Computed values

We ran DFT-r2SCAN on SrPd4Ge12 [Im-3] and found that its colour parameter L* is 81, its CIELAB a* (+ red, − green) is 1, its colour coordinate b* is -3 and its chroma in the CIE L*a*b* colour space is 3.
We ran DFT-r2SCAN on tetragonal Ba2RhPdGe [P4/nmm, tetragonal] and found that its colour parameter L* is 69, its CIELAB a* (+ red, − green) is 4, its colour coordinate b* is -1 and its chroma in the CIE L*a*b* colour space is 4.
When tetragonal Y2Pt3ZnGe4 [P-4m2, tetragonal] is calculated with DFT-r2SCAN, the colour parameter L* is 73, the CIELAB a* (+ red, − green) is 0.00, the colour coordinate b* is 0.00 and the chroma in the CIE L*a*b* colour space is 1.
When BiAuSe [P3m1] is calculated with r2SCAN+rVV10, the colour parameter L* is 90, the CIELAB a* (+ red, − green) is -1, the colour coordinate b* is 1 and the chroma in the CIE L*a*b* colour space is 2.
When tetragonal MgZrPt2Bi2 [I-42d, tetragonal] is calculated with DFT-r2SCAN, the colour parameter L* is 75, the CIELAB a* (+ red, − green) is -1, the colour coordinate b* is 1 and the chroma in the CIE L*a*b* colour space is 1.
When hexagonal MnCrN2 [P63/mmc, hexagonal] is calculated with DFT-r2SCAN, the colour parameter L* is 72, the CIELAB a* (+ red, − green) is 1, the colour coordinate b* is -1 and the chroma in the CIE L*a*b* colour space is 1.
When Y5Zn2Sb [I4/mcm] is calculated with DFT-r2SCAN, the colour parameter L* is 74, the CIELAB a* (+ red, − green) is 2, the colour coordinate b* is 11 and the chroma in the CIE L*a*b* colour space is 11.
We ran DFT-r2SCAN on V3Ru3Si2 [R3m] and found that its colour parameter L* is 80, its CIELAB a* (+ red, − green) is 0.00, its colour coordinate b* is -2 and its chroma in the CIE L*a*b* colour space is 2.
We ran r2SCAN+rVV10 on orthorhombic Ba2GaGeAs [Pmmn, orthorhombic] and found that its colour parameter L* is 67, its CIELAB a* (+ red, − green) is -1, its colour coordinate b* is 1 and its chroma in the CIE L*a*b* colour space is 1.
When tetragonal RhPt6Zn [P4/mmm, tetragonal] is calculated with DFT-r2SCAN, the colour parameter L* is 87, the CIELAB a* (+ red, − green) is 0.00, the colour coordinate b* is 4 and the chroma in the CIE L*a*b* colour space is 4.
When tetragonal YMgPd5Si2 [P4/mmm, tetragonal] is calculated with DFT-r2SCAN, the colour parameter L* is 82, the CIELAB a* (+ red, − green) is -1, the colour coordinate b* is 3 and the chroma in the CIE L*a*b* colour space is 3.
We ran DFT-r2SCAN on rhombohedral Ca3Cu7Ag2 [R-3m, rhombohedral] and found that its colour parameter L* is 84, its CIELAB a* (+ red, − green) is 4, its colour coordinate b* is 9 and its chroma in the CIE L*a*b* colour space is 10.
We ran DFT-r2SCAN on LaRh2Pt [R-3m] and found that its colour parameter L* is 82, its CIELAB a* (+ red, − green) is 1, its colour coordinate b* is 3 and its chroma in the CIE L*a*b* colour space is 3.
When tetragonal Hf2Ni3Ag [P4mm, tetragonal] is calculated with DFT-r2SCAN, the colour parameter L* is 71, the CIELAB a* (+ red, − green) is 1, the colour coordinate b* is -6 and the chroma in the CIE L*a*b* colour space is 6.
When monoclinic V8C3N2 [C2/m, monoclinic] is calculated with DFT-r2SCAN, the colour parameter L* is 80, the CIELAB a* (+ red, − green) is -2, the colour coordinate b* is 3 and the chroma in the CIE L*a*b* colour space is 4.
When orthorhombic Ag5F [Cmmm, orthorhombic] is calculated with DFT-r2SCAN, the colour parameter L* is 79, the CIELAB a* (+ red, − green) is 7, the colour coordinate b* is 18 and the chroma in the CIE L*a*b* colour space is 19.
When ScHf2Ru4Al [R-3m] is calculated with DFT-r2SCAN, the colour parameter L* is 72, the CIELAB a* (+ red, − green) is -4, the colour coordinate b* is -2 and the chroma in the CIE L*a*b* colour space is 4.
When orthorhombic Zr2TaNbGe2 [Immm, orthorhombic] is calculated with DFT-r2SCAN, the colour parameter L* is 79, the CIELAB a* (+ red, − green) is -3, the colour coordinate b* is 6 and the chroma in the CIE L*a*b* colour space is 7.
When Ca5YIn6 [Immm] is calculated with DFT-r2SCAN, the colour parameter L* is 82, the CIELAB a* (+ red, − green) is 2, the colour coordinate b* is -2 and the chroma in the CIE L*a*b* colour space is 3.
When orthorhombic SrC8 [Fddd, orthorhombic] is calculated with DFT-r2SCAN, the colour parameter L* is 82, the CIELAB a* (+ red, − green) is 0.00, the colour coordinate b* is 5 and the chroma in the CIE L*a*b* colour space is 5.
We ran DFT-r2SCAN on orthorhombic Ca3RhN3 [Cmcm, orthorhombic] and found that its colour parameter L* is 58, its CIELAB a* (+ red, − green) is 5, its colour coordinate b* is -7 and its chroma in the CIE L*a*b* colour space is 8.
When Nb12CuSn3 [Pmmm] is calculated with DFT-r2SCAN, the colour parameter L* is 81, the CIELAB a* (+ red, − green) is 2, the colour coordinate b* is 3 and the chroma in the CIE L*a*b* colour space is 3.
We ran DFT-r2SCAN on Sr2CaMg2 [P4/mbm] and found that its colour parameter L* is 91, its CIELAB a* (+ red, − green) is -1, its colour coordinate b* is 10 and its chroma in the CIE L*a*b* colour space is 10.
When tetragonal Ca2MgSn8 [P4/mmm, tetragonal] is calculated with DFT-r2SCAN, the colour parameter L* is 91, the CIELAB a* (+ red, − green) is 0.00, the colour coordinate b* is 1 and the chroma in the CIE L*a*b* colour space is 1.
When rhombohedral La2Cu5Al12 [R-3m, rhombohedral] is calculated with DFT-r2SCAN, the colour parameter L* is 87, the CIELAB a* (+ red, − green) is 0.00, the colour coordinate b* is 3 and the chroma in the CIE L*a*b* colour space is 3.
We ran r2SCAN+rVV10 on orthorhombic BaSbAs [Amm2, orthorhombic] and found that its colour parameter L* is 74, its CIELAB a* (+ red, − green) is 0.00, its colour coordinate b* is 9 and its chroma in the CIE L*a*b* colour space is 9.
When monoclinic La2RuZn2 [C2/m, monoclinic] is calculated with DFT-r2SCAN, the colour parameter L* is 81, the CIELAB a* (+ red, − green) is 0.00, the colour coordinate b* is 2 and the chroma in the CIE L*a*b* colour space is 2.
We ran DFT-r2SCAN on La2Pd4Ga5 [Fmmm] and found that its colour parameter L* is 77, its CIELAB a* (+ red, − green) is 0.00, its colour coordinate b* is 7 and its chroma in the CIE L*a*b* colour space is 7.
We ran DFT-r2SCAN on rhombohedral Au4Zn3 [R-3, rhombohedral] and found that its colour parameter L* is 85, its CIELAB a* (+ red, − green) is 8, its colour coordinate b* is 4 and its chroma in the CIE L*a*b* colour space is 8.
We ran DFT-r2SCAN on Y3Au2Ga4 [C2/m] and found that its colour parameter L* is 78, its CIELAB a* (+ red, − green) is 1, its colour coordinate b* is 5 and its chroma in the CIE L*a*b* colour space is 5.
When tetragonal Ni5Zn4Ga [P4/mmm, tetragonal] is calculated with DFT-r2SCAN, the colour parameter L* is 79, the CIELAB a* (+ red, − green) is 0.00, the colour coordinate b* is 16 and the chroma in the CIE L*a*b* colour space is 16.
When tetragonal Zr12ZnIn3 [P4/mmm, tetragonal] is calculated with DFT-r2SCAN, the colour parameter L* is 80, the CIELAB a* (+ red, − green) is 0.00, the colour coordinate b* is 4 and the chroma in the CIE L*a*b* colour space is 4.